r2SCAN+rVV10 predicts that a surface Ir atom (bonded to H and 9 Ir; 1.2 Å below the adsorbate-free surface's top heavy atom; one of 2 alike) beside reacted GeH4 (split into GeH2 (on Ir) and 2 × H (on Ir)) on Ir(111), with a quarter layer of O in fcc hollows (2×2) (coverage 0.98 per nm²) (remark: other products may be lower) has a d(Ir–H) of 1.59 Å, a smallest bonded Ir–Ir distance of 2.70 Å and a longest Ir-Ir bond distance of 2.73 Å.